DFT results

Crystal; Space group; Case; Functional; Remark; Result
orthorhombic EuMgF₄; Cmcm, no. 63; -; r2SCAN+U; -; "Curie temperature 1.4 K; mean field temperature 2.1 K; Curie Weiss temperature 2.1 K; magnon bandwidth 0.22 meV; spin wave stiffness 0.39 meV Å²; exchange stiffness 0.01 pJ/m"
orthorhombic Sr₄Bi₂S; Cmce, no. 64; -; r2SCAN with spin–orbit coupling; The undoped crystal's own electrons and holes change the coefficient by 10 μV/K or more up to 10¹⁸ per cm³ at 900 K, and the second set's often at heavier doping and lower temperature too. Those values hang on the gap, and on giving electrons and holes the same relaxation time. r2SCAN usually makes a gap too narrow. HSE06 gives these bands a gap of 0.62 eV; "undoped Seebeck coefficient (a, 300 K) -491 μV/K; undoped Seebeck coefficient (c, 300 K) -917 μV/K"
triclinic Bi₄V₂O₁₁; P1̄, no. 2; Bi self-interstitial; r2SCAN with HSE06 band edges; further charges may be stable; transition level below conduction band (+3/+2) 0.87 eV
BaSrAg; C2/m; -; DFT (r2SCAN); -; "states at Fermi level 0.83 per eV per atom; unenhanced Sommerfeld coefficient 5.85 mJ/(mol K²)"